DFT results

| Formula | Space group | System | Theory | Remark | Result |
|---|---|---|---|---|---|
| Gd6GeTe3Se2 | C2/m | - | HSE | not the ground state | average DOS within approximately ±0.4 eV of the Fermi level 0.344 states/eV per atom; spin polarisation near the Fermi level 8.70 %; maximum site-projected spin moment 7.142 Bohr magnetons |
| VS2 | - | ultrathin sheet | SevenNet-0 (machine-learned potential) | - | frequency of the lowest Γ-point optical mode (negative values denote imaginary frequencies) 94.80 cm^-1 |
| WCo | Pm-3m | - | r²SCAN | not the ground state | average DOS within approximately ±0.2 eV of the Fermi level 0.666 states/eV per atom; average v_F 4.974 10⁵ m/s; spin polarisation near the Fermi level 14.77 %; elastic stiffness coefficient c11 266.0 GPa; elastic stiffness coefficient c12 275.3 GPa; elastic stiffness coefficient c44 171.1 GPa |
| LiMgLa2Rh2Si4 | C222 | - | GGA-PBEsol | - | V/N 17.9 Å3/atom |
| Co3Al2 | P4/mmm | - | r²SCAN | - | average DOS within approximately ±0.2 eV of the Fermi level 0.497 states/eV per atom; maximum site-projected spin moment 2.099 Bohr magnetons |
| Al6Se5S | P3m1 | under 1 GPa | r2SCAN+D4 | - | hole effective mass (harmonic mean over directions) 0.479 m_e |
| Sr2Mg2SiGa | P21/m | - | PET-OMAD-S (machine-learned potential) | - | Hill-averaged shear modulus G_H 25.05 GPa; VRH Young's modulus 60.82 GPa; Poisson's ratio (Voigt–Reuss–Hill average) 0.214; longitudinal sound speed in the polycrystalline material 4.489 km/s; aggregate shear-wave velocity V_S 2.707 km/s; Debye temperature (elastic) 300.6 K |
| HfFe5 | F-43m | - | DFT-LDA | - | total magnetic moment per atom 1.52 Bohr magnetons per atom |
| ZnHg4S4Se | P1 | - | r²SCAN | doubtful: two programs disagree under PBEsol | ΔH_f -0.35 eV atom⁻¹ |
| Ti2Nb3Co5 | P4/mmm | lattice parameters set to Ti2Nb3Ru5 values | GGA-PBEsol | - | elastic stiffness coefficient c44 43.57 GPa; maximum site-projected spin moment 1.413 Bohr magnetons |
| Ir7GeSi6 | P4/mmm | - | GGA-PBEsol | - | density 14.04 g/cm^3; avg. NN distance r_NN 2.572 angstrom; cell parameter a 2.831 angstrom; cell parameter along the c axis 23.41 angstrom; Ir-site bond distance averaged over the first neighbor shell 2.653 angstrom |
| Y3TiAl2O9 | P-3m1 | lattice parameters set to La3TiAl2O9 values | GGA-PBEsol | - | average DOS within approximately ±0.4 eV of the Fermi level 0.340 states/eV per atom; spin polarisation near the Fermi level 37.55 %; maximum site-projected spin moment 0.408 Bohr magnetons |
| Zr2TaNbGe2 | Immm | +2.4% biaxial strain parallel to (001), zero out-of-plane strain | r²SCAN | - | avg. NN distance r_NN 2.821 angstrom; d_min(Zr–first shell) 2.850 angstrom; distance from Zr to its farthest first-shell neighbor 2.866 angstrom |
| Al4As3Sb | R3m | +2% [0001] uniaxial strain | PET-OMat-S (machine-learned potential) | - | V/N 25.4 Å3/atom |
| Mg2AgAlS4 | I-4 | - | HSE | - | total-energy difference E − E(ordered I-42m) 15.37 meV atom⁻¹ |
| Cu2SnSb | P-6m2 | - | OFR2 | - | average DOS within approximately ±0.2 eV of the Fermi level 0.385 states/eV per atom |
| Ti6RuGa2 | P-62m | - | MACE-MPA-0 (machine-learned potential) | without LO-TO splitting | maximum zone-center phonon frequency (no LO-TO splitting) 225 cm^-1 |
| Cr8Pt | I4/mmm | - | GGA-PBEsol | - | V/N 11.7 Å3/atom |
| Sc3As2Se | P-3m1 | uniaxially strained by +1.5% along [11-20], zero transverse strain | r²SCAN | - | average DOS within approximately ±0.2 eV of the Fermi level 0.289 states/eV per atom; energy relative to the unstrained structure 2.197 meV atom⁻¹; applied uniaxial stress (σ > 0 for tension) 2.403 GPa |
| full-Heusler ZrCo2Ga | - | under biaxial strain of +2% in the (001) plane | rMS-RPBEl | - | total magnetic moment per atom 0.25 Bohr magnetons per atom |
| LaSr3Pd | I4mm | - | PET-MAD-S 1.6 (machine-learned potential) | - | incompressibility 19 GPa |
| HgSnS | Cmcm | under 1 GPa | r2SCAN+rVV10 | - | cell parameter a 3.741 angstrom; b 14.03 angstrom; cell parameter along the c axis 5.832 angstrom; density 7.623 g/cm^3; avg. NN distance r_NN 2.698 angstrom; d_min(Hg–first shell) 2.916 angstrom |
| TaSn2SSe5 | P3m1 | - | DFT-LDA | - | average DOS within approximately ±0.2 eV of the Fermi level 0.281 states/eV per atom |
| V3SnO8 | P2 | +0.75% biaxial strain in the (100) plane | r²SCAN | - | average DOS within approximately ±0.4 eV of the Fermi level 0.275 states/eV per atom; spin polarisation near the Fermi level 99.75 %; maximum site-projected spin moment 1.182 Bohr magnetons; energy relative to the unstrained structure 1.040 meV atom⁻¹; average in-plane normal stress (+ tensile, − compressive) 2.380 GPa |
| C10H8BCl2N2 | P-1 | - | PET-MAD-S 1.6+D3(BJ) (machine-learned potential) | - | ΔH_f -0.24 eV atom⁻¹ |
| PbTe | P63/mmc | uniaxially strained by +2% along [0001], zero transverse strain | MACE-MPA-0 (machine-learned potential) | - | energy relative to the unstrained structure 2.954 meV atom⁻¹; applied uniaxial stress (σ > 0 for tension) 1.308 GPa |
| Ti3NbRu3Co | Amm2 | - | vdW-DF-cx | - | average DOS within approximately ±0.2 eV of the Fermi level 0.674 states/eV per atom; spin polarisation near the Fermi level 22.10 %; maximum site-projected spin moment 1.036 Bohr magnetons |
| TiSnPtSe6 | P3m1 | +2% [1-100] uniaxial strain | r2SCAN+rVV10 | - | reflectivity at 589 nm 44.57 %; refractive index n (λ = 589 nm) 3.795; extinction coefficient κ (λ = 589 nm) 2.096; refractive index n (λ = 193 nm) 2.245; extinction coefficient κ (λ = 193 nm) 2.047 |
| Cu3AgCd2Si2Se4Te4 | C2 | - | PBEsol+D3(BJ) | doubtful: it includes the strain energy of another functional's geometry | ΔH_f -0.13 eV atom⁻¹ |
| GaAl4AsSb4 | Imm2 | at 4 GPa | GGA-PBEsol | - | V/N 26.2 Å3/atom |
| CrRu3 | Pm-3m | +1.6% uniaxial strain along [001] | DFT-LDA | - | average DOS within approximately ±0.2 eV of the Fermi level 1.087 states/eV per atom; average v_F 4.309 10⁵ m/s |
| Ag3Cu3Sn2 | R3m | under 3 GPa | GGA-PBEsol | - | average DOS within approximately ±0.2 eV of the Fermi level 0.216 states/eV per atom |